Compound	Symmetry	Theory	Volume [Å³/atom]
cubic HfN4Zr3	Pm-3m, no. 221	PET-OMAD-S (machine-learned potential)	12